Calculated properties

r²SCAN gives Pt replacing Ga in zinc-blende GaAs in F-43m (q = -1) (remark: rough, as its electronic state depends on the k-points; sensitive to a small gap between the defect's levels) a force constant k of the Pt–As stretch (3 nearest As atoms) of 7.2 eV/Å² and a spring constant along the line from platinum to the 4th closest arsenic atom of 6.5 eV/Å².